Simulation summary

crystal & space group & theory & formation energy [eV per atom] \\
\hline
MgZn3O4 & P-43m & PBE & -1.71 \\